DFT results

| formula | space group | system | functional | remark | result | experiment |
|---|---|---|---|---|---|---|
| cubic strontium titanium oxide | Pm-3m, cubic | at 4.5 GPa | rigid-ion Morse (force field) | - | bulk modulus 190 GPa | SrTiO3 (cubic, Pm-3m) at ambient pressure: bulk modulus = 183 GPa (polycrystal, 293 K, isotropic average from single-crystal data) |
| Hg5STe4 | Cm | on the lattice of Cd5STe4 | PBEsol0 | - | calculated lowest direct bandgap 0.596 eV | - |
| LiSbS2 | R-3m, rhombohedral | - | PBE+D3 | - | direction-averaged hole mass m_h (harmonic mean) 0.842 m_e; G_Hill 30.91 GPa; isotropic Young's modulus in the Voigt–Reuss–Hill (VRH) scheme 76.37 GPa; elastic stiffness coefficient c11 102.3 GPa; elastic stiffness coefficient c12 30.17 GPa | - |
| bcc molybdenum | - | - | GGA-PBE | - | crystallographic density D_x 10.09 g/cm³; mean nearest-neighbor separation 2.738 angstrom; unit-cell edge length a 3.161 angstrom; mean bond length between the Mo site and its 8 nearest neighbours 2.738 angstrom | density = 10.19 g/cm³ (bcc), a = 3.15 Å (bcc, 298 K) |
| In3Cu5O4 | C2/m | - | GGA-PBEsol | - | average volume per atom 15.8 Å3/atom | - |
| TaTiRu2Rh2Co2 | Pmmm, orthorhombic | +1.2% biaxial strain in the (001) plane | PET-OMAD-S (machine-learned potential) | - | energy difference ΔE with respect to the unstrained lattice 4.478 meV/atom; mean biaxial stress (tension positive) 4.457 GPa | - |
| wurtzite aluminum arsenide | P63mc, hexagonal | - | GFN1-xTB (tight binding) | - | bulk modulus 67 GPa | AlAs (zincblende, F-43m): bulk modulus = 74 GPa |
| ReMnAl2Ge2 | P-4m2, tetragonal | - | PET-OMat-S (machine-learned potential) | - | G_Hill 56.04 GPa; isotropic Young's modulus in the Voigt–Reuss–Hill (VRH) scheme 145.6 GPa; elastic stiffness coefficient c11 191.9 GPa; elastic stiffness coefficient c12 65.11 GPa; elastic stiffness coefficient c13 82.34 GPa; elastic stiffness coefficient c33 255.8 GPa | - |
| TaMo2N3 | P-3m1, trigonal | - | SevenNet-l3i5 (machine-learned potential) | without LO-TO splitting | top zone-centre optical mode 541 cm-1 | - |
| Na6CTe | P-6m2 | - | GGA-PBE | doubtful: it includes the strain energy of another functional's geometry | ΔH_f 0.18 eV/atom | - |
| hafnium disilicide | Fddd, orthorhombic | on the lattice of VSi2 | GGA-PBE | - | mean nearest-neighbor separation 2.469 angstrom; mean bond length between the Hf site and its 10 nearest neighbours 2.589 angstrom | - |
| Sn2CSiO8 | Cmmm | - | GGA-PBEsol | - | ΔH_f -1.40 eV/atom | - |
| ordered Ge0.5Si2Sn0.5C2 | R3m, rhombohedral | +1.6% biaxial strain in the (0001) plane, other dimensions held | GGA-PBE | doubtful | energy difference ΔE with respect to the unstrained lattice 7.340 meV/atom | - |
| ordered Hg0.5Zn0.5Se | P3m1, trigonal | - | Stillinger-Weber (force field) | - | G_Hill 22.49 GPa; isotropic Young's modulus in the Voigt–Reuss–Hill (VRH) scheme 59.86 GPa; elastic stiffness coefficient c11 100.4 GPa; elastic stiffness coefficient c12 47.18 GPa; elastic stiffness coefficient c13 38.56 GPa; elastic stiffness coefficient c33 84.43 GPa | - |
| NaLiO | P63/mmc, hexagonal | - | MACE-MPA-0+D3(BJ) (machine-learned potential) | - | structural energy difference relative to the F-43m form -91.92 meV/atom | - |
| CrFe2P | I-4, tetragonal | - | GGA-PBE | - | ΔH_f -0.31 eV/atom | - |
| ordered GaTe0.5Se0.5 | - | two-dimensional crystal, +1.5% uniaxial strain along a shortest lattice vector | GGA-PBEsol | doubtful | IP 5.62 eV | - |
| indium(I) oxide | Pn-3m, cubic | - | LDA | - | density of states within about 0.2 eV of the Fermi energy 0.499 states/eV per atom | - |
| Mn3Ga | Pm-3n, cubic | - | r²SCAN | - | magnetic moment 2.89 μB per atom | Mn3Ga (D022, I4/mmm): saturation moment per atom = 0.26 μB |
| YPd3Ge | P4mm | +1% biaxial strain in the (001) plane | GGA-PBEsol | - | unit-cell edge length a 4.035 angstrom; lattice constant c 5.514 angstrom; crystallographic density D_x 8.893 g/cm³; mean nearest-neighbor separation 2.507 angstrom; shortest Y nearest-neighbour distance 2.963 angstrom; maximum first-shell Y–neighbour separation r_max 3.548 angstrom | - |
| Ba3PbTa2O9 | P-3m1 | - | r²SCAN | doubtful: it includes the strain energy of another functional's geometry | ΔH_f -2.99 eV/atom | - |
| CoNiGe2 | Pmc21, orthorhombic | +1% biaxial strain in the (100) plane | r²SCAN | - | average volume per atom 13.2 Å3/atom | - |
| MnFe2PdB2 | Cmm2, orthorhombic | - | GGA-PBEsol | - | magnetic moment 0.83 μB per atom | - |
| PbCdS2 | P3m1, trigonal | at 4 GPa | GGA-PBEsol | - | direction-averaged hole mass m_h (harmonic mean) 0.582 m_e | - |